According to DFT-r2SCAN, Ho(CH3ON)2(HCO2)3 [No. 5] has a maximum polar-mode LO frequency ωLO of 3560 cm⁻¹.
According to r²SCAN+U, Bi2MnTiO6 [No. 146] (T = 300 K) has a median phonon MFP for thermal transport of 22 nm, a median speed of heat-carrying phonons of 2.3 km s⁻¹ and a median lifetime of heat-carrying phonons of 7.8 ps.
At the DFT-r2SCAN level, ZnBeS2 [No. 33] shows an average vibrational frequency of the zinc atoms of 155 cm⁻¹, an average vibrational frequency of the beryllium atoms of 488 cm⁻¹ and an average vibrational frequency of the sulfur atoms of 287 cm⁻¹.
At the HSE06 + spin-orbit coupling level, ordered W0.75Mo0.25Te0.5Se1.5 [No. 187] shows a Seebeck coefficient S of the undoped material at 600 K of -346 uV/K and a Seebeck coefficient S of the undoped material at 900 K of -305 uV/K.
At the DFT-r2SCAN level, Mg2C3 [No. 12] (T = 300 K) shows a frequency at which the normalised accumulated lattice thermal conductivity reaches 50% of 132 cm⁻¹ and a frequency at which the normalised accumulated lattice thermal conductivity reaches 90% of 303 cm⁻¹.
According to r²SCAN+U, V3Si2O8 [No. 7] (T = 300 K) has a cubic anharmonic force as a percentage of the harmonic force at classical thermal displacements of 15, a % of heat-carrying phonon scattering from 4ph processes of 2 and a percentage of lattice thermal conductivity from wave-like tunnelling of 3.
According to DFT-r2SCAN, SrAl2O4 [No. 178] has a Kurtz–Perry effective second-harmonic generation coefficient dKP of 0.00 pm/V and a maximum SHG coefficient d for parallel pump and harmonic polarizations of 0.00 pm/V.
At the r²SCAN+rVV10 level, Ca5MgSe6 [No. 12] (T = 300 K) shows a cubic anharmonic force as a percentage of the harmonic force at classical thermal displacements of 18 and a % of heat-carrying phonon scattering from 4ph processes of 12.
At the DFT-r2SCAN level, BaCu4TiO(PO4)4 [P4212] shows a magnetic moment of 0.00 μ_B/atom.
At the r²SCAN + spin-orbit coupling level, La2BiN [No. 129] (remark: The undoped crystal's own electrons and holes change the coefficient by 10 μV/K or more up to 10²⁰ per cm³ at 300 K, up to 10²⁰ at 600 K and up to 10²¹ at 900 K, and the second set's often at heavier doping and lower temperature too. Those values, of which some even have their sign reversed, hang on the overlap, and on giving electrons and holes the same relaxation time. r2SCAN can close a real gap. HSE06 gives these bands no gap) shows an undoped a-axis Seebeck coefficient at 300 K of -37 uV/K, an undoped a-axis Seebeck coefficient at 600 K of -43 uV/K, an undoped a-axis Seebeck coefficient at 900 K of -40 uV/K, an intrinsic Seebeck coefficient along the c axis at 300 K of 64 uV/K, an intrinsic Seebeck coefficient along the c axis at 600 K of 104 uV/K and an intrinsic Seebeck coefficient along the c axis at 900 K of 135 uV/K.
According to r²SCAN and r²SCAN+rVV10, WMo2Se2S4 [No. 156] (remark: signs depend on the cell's orientation) has a linear EO (Pockels) coefficient r33 of 1.19 pm/V, a linear EO (Pockels) coefficient r51 of -0.29 pm/V, a linear EO (Pockels) coefficient r13 of -0.10 pm/V and a linear EO (Pockels) coefficient r22 of 0.10 pm/V.
According to DFT-r2SCAN, LaMgAg [No. 189] has a ħΩ_p of 3.1 eV, a root mean square electron velocity on the Fermi surface of 0.31 ×10⁶ m/s, a DOS at EF summed over both spin channels of 1.05 per eV per atom, a λ of 0.67, an electron–phonon transport coupling constant λtr of 0.67 and a phonon energy ħω where cumulative λtr(ω) reaches λtr/2 of 8.3 meV.
According to DFT-r2SCAN, ScIn(BO3)2 [No. 148] has an energy above the convex hull of 0.0 meV per atom, a cohesive energy Ec of 6.37 eV/atom and a mass per unit volume of 4.49 g/cm3.
At the DFT-r2SCAN level, Sr3BiO6 [No. 148] shows a root-mean-square displacement of strontium along the c axis at 298 K of 0.099 Å, a r.m.s. amplitude of thermal vibration of Sr transverse to the c-axis at T = 298 K of 0.089 Å, a root-mean-square displacement of bismuth along the c axis at 298 K of 0.084 Å, a r.m.s. amplitude of thermal vibration of Bi transverse to the c-axis at T = 298 K of 0.079 Å, a root-mean-square displacement of oxygen along the c axis at 298 K of 0.110 Å and a r.m.s. amplitude of thermal vibration of O transverse to the c-axis at T = 298 K of 0.101 Å.
According to HSE06 + spin-orbit coupling, electron transport in AgZnVO4 [No. 82] has a Seebeck coefficient at 900 K and a carrier concentration of 1e+18 cm⁻³ of -717 uV/K, a Seebeck coefficient at 900 K and a carrier concentration of 1e+19 cm⁻³ of -519 uV/K, a Seebeck coefficient at 900 K and a carrier concentration of 1e+20 cm⁻³ of -324 uV/K and a Seebeck coefficient at 900 K and a carrier concentration of 1e+21 cm⁻³ of -150 uV/K.
According to r²SCAN + spin-orbit coupling, electron transport in GaTe [No. 166] (remark: The undoped crystal's own electrons and holes change the coefficient by 10 μV/K or more up to 10¹⁸ per cm³ at 600 K and up to 10¹⁹ at 900 K, and the second set's often at heavier doping and lower temperature too. Those values hang on the gap, and on giving electrons and holes the same relaxation time. r2SCAN usually makes a gap too narrow. HSE06 gives these bands a gap of 0.70 eV) has a maximum S²σ/τ at 300 K of 7.1 ×10¹⁰ W/(m K² s), a maximum S²σ/τ at 600 K of 19 ×10¹⁰ W/(m K² s) and a maximum S²σ/τ at 900 K of 34 ×10¹⁰ W/(m K² s).